| Compound | Space group | Method | Remark | Theoretical band gap E_g [eV] |
|---|---|---|---|---|
| magnesium orthotellurate (Mg3TeO6) | R-3 | HSE06 | - | 5.2 |
| SrPrVO4 | I4mm | HSE06 | 4f levels left out | 1.9 |
| SrSn2O3 | Pnma | HSE06+D3 | - | 2.1 |
| Ru3ZnSi2 | P-3m1 | r2SCAN | - | 0.0 |
| RbAg3Te2 | C2/m | HSE06 | - | 1.0 |
| Ba2RhAu | Amm2 | r2SCAN+rVV10 | - | 0.0 |
| MnCo5Ga4 | P4/mmm | r2SCAN | - | 0.0 |
| BaSn3S4 | P21/c | HSE06 | - | 1.6 |